| crystal | symmetry | functional | remark | electron band mass [m₀] |
|---|---|---|---|---|
| Pb$_6$SSe$_4$Te | P3m1 | DFT-r2SCAN | doubtful | 0.17 |